a free-standing (100) film of 8 cation layers cut from tetragonal (P42/nmc) Hf0.5Zr0.5O2 (indexed on a 3.6 × 3.6 × 5.2 Å cell, Hf and Zr in alternate planes, with 1 NH3 taken up on each face per 37 Å² cell) was studied in one-shot HSE06 on r2SCAN+rVV10 orbitals and geometries (remark: not checked against measurements; it may have no barrier to the lower form; sensitive to the arrangement of H; only metastable; the k-mesh can miss a band edge), where its EA (bulk band edge, mean of both faces) equals 1.02 eV.
a polar o-phase (Pca21) HfO₂ (111) film with 10 layers of metal ions and vacuum on both sides (polar axis c, bare) was studied in one-shot HSE06 on r2SCAN+rVV10 orbitals and geometries (remark: not checked against measurements; the k-mesh can miss a band edge), where its EA (bulk band edge, positive polar face) equals -0.40 eV and its electron affinity E_vac − E_C (bulk E_C, surface with negative bound polarization charge) equals 4.26 eV.